Simulation summary

1. Ru(0001) with one hcp-bound O atom per four top-layer Ru atoms (2×2 periodicity), Cr atom (in C5CrO5; bonded to 5 C, and to 3 Ru of the surface) of reacted Cr(CO)6 (split into C5CrO5 (on Ru) and CO (on Ru)), at a coverage of 0.99/nm²: r2SCAN on r2SCAN+rVV10 geometries (remark: other products may be lower) ground-state Bader charge of Cr 1.14 e, Bader charge on Cr in the core-hole state, including the charge of the hole 0.87 e, Bader electrons gained by the adsorbate upon core-hole creation (overestimates the charge transfer) 0.98
2. polar orthorhombic Hf$_{0.5}$Zr$_{0.5}$O$_{2}$ with both Si substitution (3.12% of cation sites) and uncompensated O-site vacancies (1.56% of O sites), 0 GPa, one Zr$_{16}$Hf$_{15}$SiO$_{63}$ quasirandom supercell, spatially uniform +P to −P switching, tetragonal pathway: r2SCAN+rVV10 average volume per cation in the transition-state structure 33.64 Å3, computed bandgap energy (at the transition state) 2.9 eV
3. gaseous NiCl⁻, triplet, anion of: nickel monochloride: PBE0-D3(BJ)//ωB97X-D3(BJ) (remark: the singlet is spin-contaminated, so the true gap is probably about twice this; a ground state's spin is unsure) electronic energy of the singlet state with respect to the triplet state 0.15 eV
4. stepped silicon (001)-(2×1) surface, rebonded SB edge structure, all other surface sites capped by H, reaction BH3(g) → BH2* + H* (dissociative adsorption) at the two atoms of the upper terrace's last dimer (bare Si and bare Si), slab model with a 4.73 nm² lateral cell: HSE06-D3(BJ)//r2SCAN+rVV10 with a ωB97M-V cluster correction (remark: r2SCAN+rVV10 missed its lab check on barriers) ΔE‡ (from the adsorbed state) 0.01 eV, E$_{TS}$ relative to separated reactants -2.10 eV, energy barrier of the reverse step 0.05 eV
5. reaction Ni(acac)* + O* → Ni* + CH3C(O)2CHC(CH3)O* on Ni(111), acac: acetylacetonate: harmonic transition-state theory on r2SCAN+rVV10//rev-vdW-DF2 (remark: the same calculation in rev-vdW-DF2 missed its lab check on barriers; only an estimate, as no saddle converged) log10 of the forward rate coefficient in s⁻¹ per surface site at 200 °C, for unit coverages of the reactants -6.2, log10 of the forward rate coefficient in s⁻¹ per surface site at 300 °C, for unit coverages of the reactants -3.1, log10 of the forward rate coefficient in s⁻¹ per surface site at 400 °C, for unit coverages of the reactants -0.9, base-10 logarithm of the per-site reverse rate constant in s⁻¹ at 300 °C and unit coverages 8.0
6. C54 TiSi$_{2}$ (113) twin boundary with interstitial fluorine, 1.4 solute atoms per nm², with a the shortest axis and c the longest: PBEsol + Landauer transport (remark: the same calculation in r2SCAN missed its lab check on pure metals' clean boundaries; may not be converged) ΔRA relative to the clean boundary 0.13 fΩ m², resistance-area product 1.79 fΩ m², mean electron reflection probability 51.8 %, conductance per area from the Landauer formula 0.2894 ×10¹⁵ S/m²
7. aqueous [Ti(C4H5O4)(OH)3(H2O)], distorted octahedral, singlet, ligand bound by 2 carboxyl O, protonated at carboxyl O; ligand, in any protonation state: succinate: B3LYP-D4/C-PCM with no outer waters maximum harmonic vibrational wavenumber 3797 cm⁻¹
8. wurtzite aluminum nitride (P6$_{3}$mc, hexagonal), hydrogen at an interstitial site (H$_{i}$), in the q = +1 charge state: r2SCAN (remark: rough, as an atom is too loosely held to be harmonic) spring constant for stretching between hydrogen and the closest nitrogen atom 40.2 eV/Å², spring constant for stretching between hydrogen and the closest aluminum atom 1.7 eV/Å², k$_{stretch}$(H–Al) for the 2nd–4th closest Al atoms to H 1.4 eV/Å²
9. initially unpassivated copper (110) surface with bromine adsorbed to an areal density of 1.4 atoms/nm², reaction HBr(g) → Br(surface) + 1/2 H2(g), periodic surface cell, 0.72 nm² in area: RPBE//r2SCAN+rVV10 (remark: r2SCAN+rVV10 missed its lab check) ΔE$_{r}$ averaged over coverage from 0 to this value -1.15 eV
10. dissociative attachment process e + (CF$_{3}$)$_{2}$CHOH → H⁻ + (CF$_{3}$)$_{2}$COH in the gas phase, parent molecule: hexafluoroisopropanol: CCSD(T)//ωB97X-D3(BJ) (remark: not checked against measurements) thermochemical threshold at 0 K 3.41 eV
11. gaseous NiCpCl: ωB97M-V//ωB97X-D3(BJ) 2S+1 (ground state) 3
12. second intermediate in the aqueous cleavage of the Si-O bond of Si(CH3)(OH)2-OSi(OH)3 (a cluster model of a low-k organosilicate) by HF with H3O⁺, 3 further explicit waters, etchant at 1 mol/L, its parts already together, associative path; at this point: adduct: B3LYP-D4/C-PCM r(Si–O_leaving) 1.970 Å, length of the new Si-F bond 1.683 Å, new bond–leaving group bond angle 171 °
13. Gd-substituted wurtzite GaN (16.7% cation-site substitution), (0001) film, +2% biaxial strain, Ga$_{40}$Gd$_{8}$N$_{48}$ SQS cell, homogeneous polarization switching via the h-BN-like structure: PBEsol P$_{sp}$ (half the switching charge along c) 111.9 μC/cm²
14. solid W(C3H6N2)(CO)5 (C3H6N2 has SMILES [C-]1=[NH+]CCN1), molecular solid, P$\bar{1}$, 2 f.u. per primitive cell: r2SCAN+rVV10//rev-vdW-DF2 (remark: the same calculation in rev-vdW-DF2 missed its lab check on differences between like compounds; melting and decomposition are ignored; a very soft mode may overstate the entropy and pressure) base-10 logarithm of the vapor pressure in Pa at 25 °C -4.6, base-10 logarithm of the vapor pressure in Pa at 75 °C -1.4, base-10 logarithm of the vapor pressure in Pa at 125 °C 0.9, base-10 logarithm of the vapor pressure in Pa at 175 °C 2.7, T$_{sub}$ at a vapor pressure of 1 Torr 431 K
15. gaseous SF, name: sulfur monofluoride: PBE0-D3(BJ)//ωB97X-D3(BJ) IP_ad 10.09 eV
16. am-Ga$_{2}$O$_{3}$, H atom (neighbours Ga at 1.68 Å (which has 2 O), Ga at 1.90 Å (4 O); nearest O at 2.32 and 2.45 Å) at an O vacancy holding one H (charge -1; as H on metal; the missing O was bonded to 4 Ga; nearest metals Ga at 1.2 Å, Ga at 1.5 Å, Ga at 3.2 Å, Ga at 3.4 Å and Ga at 3.4 Å): LAK on r2SCAN geometries (remark: such values missed their lab check, which had only other elements; a learned potential made the glass; metals trap two of the electrons, and in HSE06 such forms are almost never as stable as charge +1) C_Q(²H) 0.064 MHz, quadrupolar asymmetry 0.26
17. the gas-phase reaction FeCpMe(CO)2 → FeCp(CO)2 + Me: a collision-limit estimate on r2SCAN-D4//PBE0-D3(BJ) (remark: not checked against measurements) upper bound on log10(k∞/s⁻¹) at 200 °C -0.2, upper bound on log10(k∞/s⁻¹) at 300 °C 3.1, upper bound on log10(k∞/s⁻¹) at 400 °C 5.5
18. W(110)/a-SiO$_{2}$/W(110) stack with 1.8 extra O atoms per nm², O atom (bonded to 3 W at 2.00 to 2.12 Å; 1.1 Å outside the electrode's outer plane) in a stack: PBEsol ΔSCF on r2SCAN geometries (remark: atoms' shifts narrowly missed their lab check; one small model of the interface; the stack has a lower, rebuilt form; the oxide's binding energies are probably too high) O 1s core-level binding energy referenced to E$_{F}$ and calibrated against one experimental peak 530.83 eV
19. crystalline silicon (Fd-3m) with 9.2×10²⁰ cm⁻³ of tellurium impurities occupying 1.85% of the lattice sites, periodic charge-neutral doping, pristine r2SCAN lattice constants, SOC not included: r2SCAN (remark: not checked against measurements) electron Fermi energy (E$_{F}$ − E$_{c}$) from the unperturbed host band structure at the same carrier concentration 0.384 eV, N(E$_{F}$) of the undoped host with rigid bands filled to the same electron concentration 8.4e+21 per eV per cm³
20. oxidation of the Ge–Ge bond in the germanium cluster model GeH(GeH$_{3}$)(OH)–GeH$_{3}$ by HO$_{2}$⁻ in aqueous solution, etchant conc. 1 M, single-step oxidation, 3 added explicit H₂O: ωB97M-V/C-PCM//B3LYP-D4 (remark: this method missed its lab check; ωB97M-V's barriers for Ge and SiGe are far above those from measured etch rates) Gibbs energy of activation at 25 °C taken as the largest increase from the reactants or any preceding minimum 67.4 kJ mol⁻¹, log10(k$_{Eyring}$/s⁻¹) per bond at 25 °C with 1 mol/L etchant 1.0
21. amorphous InGaZnO4 of low density (4.75 g/cm³), O atom (bonded to 2 In and 2 Zn; 3.25 Å from the defect) at interstitial H (charge +1; as a hydroxyl; nearest metals Zn at 2.5 Å, In at 2.6 Å, Zn at 2.6 Å, In at 2.8 Å and In at 3.0 Å): r2SCAN (remark: not checked against measurements; a learned potential made the glass; without the cell's charged background, about 0.2 eV higher per unit of positive charge; with the core hole its sign may differ) initial-state oxygen 1s core-electron binding energy minus its mean value in the film without defects 0.74 eV, initial-state contribution to the O 1s binding energy shift, referenced to the same atom with no defect present 0.21 eV
22. SiO(a) → O(a) + Si(a) dissociation step on the Rh(111) facet: rev-vdW-DF2 TS O···Si distance (bond cleavage) 2.19 Å, rigid-slab imaginary frequency at the first-order saddle point, given as a positive number 257 cm⁻¹, net charge on the adsorbate at the saddle point (Bader partitioning) 0.01 e, zero-point vibrational energy correction to the forward reaction barrier -0.03 eV
23. substitutional Mg on the Ta site in amorphous Ta$_{4}$N$_{5}$, mean across local environments, one per site: r2SCAN (remark: not checked against measurements; a learned potential made the glass; some hops differ from the host atom's; only 2 sites gave a value; sites were chosen for an easy hop of the host's atom) defect-pair binding energy with a neighbouring V_Ta (positive: attractive, negative: repulsive) -0.19 eV, E$_{a}$(vacancy hop) − E$_{a}$(Ta self-hop), from barrier difference minus vacancy binding -0.76 eV
24. H at an interstitial site in amorphous In-Zn oxide (In:Zn = 2:1 at. ratio), simulation cell of 168 atoms, sample ID 7, Fermi level at the conduction band bottom, energies vs. ½H$_{2}$: HSE06 (relaxed in HSE06) (remark: a learned potential made the glass; not checked against measurements; includes a lasting rearrangement of the glass) defect formation energy at the lowest-energy site (q = -1, OH beside two trapped electrons) 0.22 eV
25. amorphous indium-gallium oxide (3:1 In:Ga), O atom (neighbours In at 2.06 Å (which has 4 O), In at 2.09 Å (6 O), Ga at 2.18 Å (5 O), In at 2.22 Å (5 O)), no defects, quench #2, broadening = 1 eV, energy calibrated to expt. ZnO peak: r2SCAN with a full core hole (remark: not checked against measurements; a learned potential made the glass) O K-edge XAS peak cross-section (1st of 3 peaks) 0.98 Mb, O K-edge XAS peak cross-section (peak 2 of 3) 0.77 Mb, O K-edge XANES peak cross-section (peak 3 of 3) 0.63 Mb
26. α-germanium, migration of the bromine interstitial, path: the lowest for long-range travel, charge +1: r2SCAN (remark: this method missed its lab check) activation energy for migration under hydrostatic strain, volume change -1.5% 1.545 eV, activation energy for migration under hydrostatic strain, volume change +1.5% 1.481 eV, E$_{m}$ at -2% biaxial (001) in-plane strain, most favourable orientation 1.419 eV, E$_{m}$ at +2% biaxial (001) in-plane strain, most favourable orientation 1.381 eV, migration energy at -1% strain under uniaxial stress along [110], most favorable orientation 1.540 eV, migration energy at +1% strain under uniaxial stress along [110], most favorable orientation 1.527 eV
27. amorphous indium-gallium oxide (1:1 In:Ga), Ga atom (neighbours O at 1.83, 1.84 and 1.86 Å; nearest metal Ga at 3.09 Å; 1.74 Å from the defect) at an O vacancy (charge +1; the missing O was bonded to 1 In and 2 Ga; nearest metals Ga at 1.7 Å, In at 1.9 Å, Ga at 2.5 Å, Ga at 3.3 Å and In at 3.4 Å): r2SCAN (remark: not checked against measurements; a learned potential made the glass; this method's Ga and In couplings were 30 to 70% too small in two measured radicals; the isotropic part lacks core polarization; this form is never the stable one in HSE06) isotropic component of the ⁶⁹Ga hyperfine coupling tensor 802 MHz, smallest-magnitude principal value of the ⁶⁹Ga hyperfine tensor 749 MHz, intermediate-magnitude principal component of the gallium-69 hyperfine interaction 752 MHz, largest-magnitude ⁶⁹Ga A-tensor principal component 906 MHz
28. a-In–Ga–Zn–O with cation ratio In:Ga:Zn = 2:2:1, O atom (bonded to 1 In, 1 Ga and 1 Zn at 1.85 to 2.02 Å), no defects, quench #1: LAK on r2SCAN geometries (remark: such values missed their lab check; a learned potential made the glass) ¹⁷O C_Q 5.44 MHz
29. gas-phase ion-pair formation e⁻ + TaCl4(dmae) → TaCl4⁻ + dmae⁺ (rearranged) + e⁻, dmae: 2-dimethylaminoethoxo: ωB97M-V//ωB97X-D3(BJ) (remark: not checked against measurements; a ground state's spin is unsure) thermochemical threshold at 0 K 7.81 eV
30. dissociative electron attachment to gas-phase Mo(NH$_{2}$)$_{3}$ producing Mo(NH$_{2}$)$_{2}$⁻ and NH$_{2}$: PBE0-D3(BJ)//ωB97X-D3(BJ) (remark: not checked against measurements) thermochemical threshold at 0 K 3.23 eV
31. monoclinic hafnium oxide (P2$_{1}$/c, monoclinic), pair made of substitutional fluorine on the oxygen site and substitutional nitrogen on the oxygen site (F$_{O}$–N$_{O}$), charge +1, spin 1/2, on the O site with 3 Hf at a mean 2.08 Å and the O site with 3 Hf at a mean 2.08 Å, about C1 symmetry, nucleus: Hf with 5 O at 2.06 to 2.19 Å, 1 N at 2.10 Å and 1 F at 2.17 Å, 2.1 Å from the atom with the most spin: r2SCAN on HSE06 geometries (remark: this charge is never the stable one) atomic spin population (Voronoi partitioning) 0.009 electrons
32. a-SiO$_{2}$ slab with 4.1 surface OH per nm², reaction O-H* + Ru(dmbd)(CO)3 → O-Ru(CO)3(dmbd·H)* (Ru(dmbd)(CO)3 = tricarbonyl(2,3-dimethylbutadiene)ruthenium) at a full inhibitor layer of (dimethylamino)trimethylsilane (bound by SiMe3(NMe2) + H* → SiC3H9* + C2H7N; 2.8 per nm²), 1.45 nm² of surface per supercell: optB88-vdW//r2SCAN+rVV10 (remark: not checked against measurements; a higher saddle may lie on the way; one patch of a glass that a learned potential made; the slab has a lower form) E$_{TS}$ relative to the separated reactants 2.84 eV, barrier height measured from the adsorbed state 3.61 eV